With r²SCAN, we obtain for Sc₂Se₃ (C2/c, #15) an elastic Debye temperature θ_D of 328.7 K.

With r²SCAN, we obtain for YTl₂BiSe₄ (P2/m, #10) a hole eff. mass (directional harmonic avg.) of 0.358 mₑ and a max. Γ phonon freq. (computed cell) of 179.1 cm⁻¹.

With HSE, we obtain for Zn₅GaSn (P4/mmm, #123) (remark: without LO-TO splitting) a highest phonon wavenumber at q = 0 (without LO–TO splitting) of 185 cm⁻¹.

Calculations on Ca₃Se₂Te (P3̄m1, #164) with LDA yield a volume per atom of 26.2 Å3/atom.

With HSE06+D3, we obtain for rhombohedral S (P = 1 GPa) a theoretical bandgap energy of 3.23 eV. When S (Fddd) at ambient pressure is measured, the band gap is 2.65 eV (direct).

Calculations on SnSbSe (Pmn2₁, #31) with LDA yield a mean density of states in a window of roughly ±0.2 eV centred on E_F of 0.446 states/eV per atom.

With HISS, we obtain for MnGe2I6 (C2/m) a theoretical bandgap energy of 3.17 eV.

Calculations on ordered MgS₀.₆Te₀.₄ (Imm2, #44) with revTPSS (remark: doubtful: it includes the strain energy of another functional's geometry) yield an enthalpy of formation of -1.22 eV atom⁻¹.

Calculations on LiSc₂TaO₆ (R3, #146) (biaxial ε_∥ = +0.75%, (0001) plane) with HSE yield a length of lattice vector a of 5.316 angstrom, a c-axis lattice parameter of 14.34 angstrom, a crystal density of 5.306 g/cm3, an average distance from each atom to its closest neighbor of 2.001 angstrom, a shortest center-to-vertex distance in the Ta coordination polyhedron of 1.926 angstrom and a distance from tantalum to the furthest atom in its first coordination sphere of 2.065 angstrom.

Calculations on CsKPtC₂ (P3m1, #156) with GGA-PBEsol yield a volume per atom of 26.1 Å3/atom.

With PET-OMat-S (machine-learned potential), we obtain for Sr₅CaAg₄In₂ (C2/m, #12) a volume per atom of 30.8 Å3/atom.

With GGA-PBEsol, we obtain for Zn₃Ag (P6̄m2, #187) a theoretical bandgap energy of 0.00 eV. In the lab, Ag0.25Zn0.75 (alloy, P63/mmc) shows a band gap of 0 eV (a metal, no gap).

With GGA-PBEsol, we obtain for Mg2HgZn2S5 (I-4m2) (at 1.5 GPa) a wavenumber of the lowest-lying optical phonon at the Brillouin zone centre (negative if imaginary) of 31.88 cm⁻¹, a one-third of the trace of the high-frequency dielectric tensor of 5.777, a static refractive index n(0) averaged over directions of 2.404 and a refractive index difference n_e − n_o of -0.074.

Calculations on Ti₆ReMoNi₄ (I4/mmm, #139) with HSE (remark: doubtful: the cell and its end members may not have kept one structure) yield a ΔE_mix vs. P4/mmm Ti₃MoNi₂ and P4/mmm Ti₃ReNi₂ of -8.137 meV/atom.

With HSE, we obtain for La₆InAgZn₄ (I4/mmm, #139) a wavenumber of the lowest-lying optical phonon at the Brillouin zone centre (negative if imaginary) of 30.34 cm⁻¹.

Calculations on Ag₂ZnPbTe₄ (I4̄, #82) with SevenNet-l3i5 (machine-learned potential) yield an elastic constant C44 of 10.79 GPa, an isotropic Poisson ratio (VRH) of 0.377, an isotropic aggregate V_P of 2.638 km s⁻¹, a transverse sound velocity v_t of the polycrystalline aggregate of 1.172 km s⁻¹ and an elastic Debye temperature θ_D of 121.2 K.

Calculations on θ-Al₂O₃ (C2/m, #12) (ε_[100] = +2.4%, uniaxial) with rMS-RPBEl yield a theoretical bandgap energy of 5.17 eV. As measured, unstrained Al2O3 (θ, C2/m) has a band gap of 7.4 eV.

Calculations on ordered AlTe₀.₅S₀.₅ (C2/m, #12) with rev-vdW-DF2 yield an enthalpy of formation of -0.70 eV atom⁻¹.

Calculations on Mg₂AgInSe₄ (I4̄2m, #121) with PET-OMAD-S (machine-learned potential) yield a volume per atom of 26.7 Å3/atom.

Calculations on MgLaCu2Al (I-4m2) with GGA-PBEsol yield an enthalpy of formation of -0.22 eV atom⁻¹.

Calculations on CsRbLi₂S₂ (P4mm, #99) with r2SCAN+D3(BJ) yield a volume per atom of 24.3 Å3/atom.

Calculations on TiTa₂C₃ (Immm, #71) with TM yield a volume per atom of 10.7 Å3/atom.

Calculations on ordered Mg₀.₅Zn₀.₅S (Pmc2₁, #26) with GGA-PBEsol (remark: without LO-TO splitting) yield a highest phonon wavenumber at q = 0 (without LO–TO splitting) of 351 cm⁻¹.

With GGA-PBEsol, we obtain for GePb₂Si₂C₄Sn (P1, #1) (ε_[001] = +1%, uniaxial) a wavenumber of the lowest-lying optical phonon at the Brillouin zone centre (negative if imaginary) of 84.25 cm⁻¹.